Calculated properties

SevenNet-l3i5 (machine-learned potential) gives ordered CdTe<sub>0.5</sub>Se<sub>0.5</sub> [P-4m2] a G<sub>H</sub> of 12.38 GPa, an E<sub>Hill</sub> of 33.42 GPa, an energy of mixing ΔE<sub>mix</sub> (reference states: CdTe and CdSe, both in space group F-43m) of 13.94 meV atom⁻¹, a polycrystalline Poisson's ratio ν (Hill average) of 0.350, a longitudinal sound speed in the polycrystalline material of 3.144 km/s and a speed of sound (shear waves, polycrystal) of 1.512 km/s.

SevenNet-l3i5+D3(BJ) (machine-learned potential) gives Bi<sub>2</sub>SnGeO<sub>7</sub> [Imma] a G<sub>H</sub> of 69.02 GPa, an E<sub>Hill</sub> of 183.6 GPa, a maximum zone-centre phonon frequency ω<sub>max</sub> of the modelled cell of 693.7 cm^-1, a polycrystalline Poisson's ratio ν (Hill average) of 0.330, a longitudinal sound speed in the polycrystalline material of 5.701 km/s and a speed of sound (shear waves, polycrystal) of 2.869 km/s.

EAM (force field) gives Fe2Co3Ag3 [P4mm] a G<sub>H</sub> of 49.08 GPa, an E<sub>Hill</sub> of 131.7 GPa, an elastic constant C<sub>11</sub> of 195.5 GPa, an elastic constant C<sub>12</sub> of 93.53 GPa, an elastic constant C<sub>13</sub> of 126.9 GPa and an elastic constant C<sub>33</sub> of 159.8 GPa.

PET-MAD-S 1.6+D3(BJ) (machine-learned potential) predicts that NaLiTiMoO<sub>6</sub> [R3] has a G<sub>H</sub> of 36.69 GPa, an E<sub>Hill</sub> of 98.02 GPa, an elastic constant C<sub>11</sub> of 187.9 GPa, an elastic constant C<sub>12</sub> of 62.49 GPa, an elastic constant C<sub>13</sub> of 49.95 GPa and an elastic constant C<sub>33</sub> of 194.7 GPa.

SevenNet-0 (machine-learned potential) gives TiRuGe<sub>2</sub>O<sub>8</sub> [Imm2] a G<sub>H</sub> of 89.33 GPa, an E<sub>Hill</sub> of 233.2 GPa, a maximum zone-centre phonon frequency ω<sub>max</sub> of the modelled cell of 735.7 cm^-1, an energy of mixing ΔE<sub>mix</sub> (reference states: TiRu<sub>3</sub>O<sub>8</sub> and TiGe<sub>3</sub>O<sub>8</sub>, both in space group Immm) of 32.95 meV atom⁻¹, a polycrystalline Poisson's ratio ν (Hill average) of 0.305 and a longitudinal sound speed in the polycrystalline material of 7.510 km/s.

MACE-MPA-0 (machine-learned potential) predicts that Sc<sub>4</sub>In<sub>3</sub>N<sub>7</sub> [R-3m] has a G<sub>H</sub> of 115.2 GPa, an E<sub>Hill</sub> of 282.9 GPa, an elastic constant C<sub>11</sub> of 354.0 GPa, an elastic constant C<sub>12</sub> of 100.0 GPa, an elastic constant C<sub>13</sub> of 81.83 GPa and an elastic constant C<sub>33</sub> of 328.5 GPa.

PET-MAD-S 1.6 (machine-learned potential) predicts that ZnSiN<sub>2</sub> [R3m] has a G<sub>H</sub> of 98.30 GPa, an E<sub>Hill</sub> of 250.7 GPa, an elastic constant C<sub>11</sub> of 347.9 GPa, an elastic constant C<sub>12</sub> of 112.5 GPa, an elastic constant C<sub>13</sub> of 95.40 GPa and an elastic constant C<sub>33</sub> of 369.7 GPa.

MACE-MPA-0 (machine-learned potential) predicts that PtPdNi<sub>2</sub>Si<sub>2</sub>Ge<sub>2</sub> [Pm] has a G<sub>H</sub> of 57.18 GPa, an E<sub>Hill</sub> of 151.0 GPa, a maximum zone-centre phonon frequency ω<sub>max</sub> of the modelled cell of 354.9 cm^-1 and an energy of mixing ΔE<sub>mix</sub> (reference states: PtPdNi<sub>2</sub>Ge<sub>4</sub> and PtPdNi<sub>2</sub>Si<sub>4</sub>, both in space group Pm) of 10.25 meV atom⁻¹.

PET-OMAD-S (machine-learned potential) predicts that Mg4AlInB12 [Immm] has a G<sub>H</sub> of 82.58 GPa, an E<sub>Hill</sub> of 212.1 GPa, a maximum zone-centre phonon frequency ω<sub>max</sub> of the modelled cell of 828.5 cm^-1, an energy of mixing ΔE<sub>mix</sub> (reference states: Mg<sub>2</sub>AlB<sub>6</sub> and Mg<sub>2</sub>InB<sub>6</sub>, both in space group P6/mmm) of 25.60 meV atom⁻¹, a polycrystalline Poisson's ratio ν (Hill average) of 0.284 and a longitudinal sound speed in the polycrystalline material of 8.772 km/s.

DFT-PBEsol gives InAs (remark: doubtful) a G<sub>H</sub> of 22.85 GPa, an E<sub>Hill</sub> of 60.32 GPa, an elastic constant C<sub>11</sub> of 76.40 GPa, an elastic constant C<sub>12</sub> of 45.52 GPa, an elastic constant C<sub>44</sub> of 29.72 GPa and a polycrystalline Poisson's ratio ν (Hill average) of 0.320. When InAs (F-43m) is measured, the shear modulus is 28 GPa, the Young's modulus is 74 GPa, the C11 is 83.29 GPa (single crystal, 293 K), the C12 is 45.3 GPa (cubic ZnS structure), the C44 is 39.6 GPa (single crystal, 298 K, adiabatic) and the Poisson's ratio is 0.3.

MEAM (force field) predicts that CoCu [C2/m] has a G<sub>H</sub> of 70.37 GPa, an E<sub>Hill</sub> of 185.8 GPa, a polycrystalline Poisson's ratio ν (Hill average) of 0.320, a longitudinal sound speed in the polycrystalline material of 5.515 km/s, a speed of sound (shear waves, polycrystal) of 2.838 km/s and a Θ<sub>D</sub> (elastic) of 417.5 K.

PET-OMat-S (machine-learned potential) gives ordered In<sub>0.5</sub>Ga<sub>0.25</sub>Al<sub>0.25</sub>P [Pmm2] a G<sub>H</sub> of 37.47 GPa, an E<sub>Hill</sub> of 95.21 GPa, a polycrystalline Poisson's ratio ν (Hill average) of 0.270, a Vickers hardness (empirical model) of 5.659 GPa, a longitudinal sound speed in the polycrystalline material of 5.471 km/s and a speed of sound (shear waves, polycrystal) of 3.069 km/s.

MACE-MPA-0+D3(BJ) (machine-learned potential) predicts that Sc<sub>2</sub>In<sub>2</sub>AlGaN<sub>6</sub> [Pm] has a G<sub>H</sub> of 114.4 GPa, an E<sub>Hill</sub> of 291.3 GPa, a maximum zone-centre phonon frequency ω<sub>max</sub> of the modelled cell of 615.8 cm^-1, an energy of mixing ΔE<sub>mix</sub> (reference states: ScInGaN<sub>3</sub> and ScInAlN<sub>3</sub>, both in space group P21/m) of -0.534 meV atom⁻¹, a polycrystalline Poisson's ratio ν (Hill average) of 0.273 and a longitudinal sound speed in the polycrystalline material of 7.593 km/s.

EAM (force field) predicts that Fe3Co2Ni3 [Pm] has a G<sub>H</sub> of 52.08 GPa, an E<sub>Hill</sub> of 140.0 GPa, a maximum zone-centre phonon frequency ω<sub>max</sub> of the modelled cell of 299.7 cm^-1 and an energy of mixing ΔE<sub>mix</sub> (reference states: Fe<sub>3</sub>Co<sub>5</sub> and Fe<sub>3</sub>Ni<sub>5</sub>, both in space group Amm2) of 1.164 meV atom⁻¹.

DFT (LDA) predicts that InGaSe2 [R3m] has a G<sub>H</sub> of 16.62 GPa, an E<sub>Hill</sub> of 42.12 GPa, an elastic constant C<sub>11</sub> of 84.49 GPa, an elastic constant C<sub>12</sub> of 24.72 GPa, an elastic constant C<sub>13</sub> of 13.72 GPa and an elastic constant C<sub>33</sub> of 32.14 GPa.

PET-MAD-S 1.6 (machine-learned potential) predicts that YSc<sub>4</sub>AlN<sub>6</sub> [C2/m] has a G<sub>H</sub> of 143.7 GPa, an E<sub>Hill</sub> of 344.0 GPa, a maximum zone-centre phonon frequency ω<sub>max</sub> of the modelled cell of 704.5 cm^-1, an energy of mixing ΔE<sub>mix</sub> (reference states: YSc<sub>5</sub>N<sub>6</sub> and YAl<sub>5</sub>N<sub>6</sub>, both in space group C2/m) of 52.61 meV atom⁻¹, a polycrystalline Poisson's ratio ν (Hill average) of 0.197 and a longitudinal sound speed in the polycrystalline material of 9.099 km/s.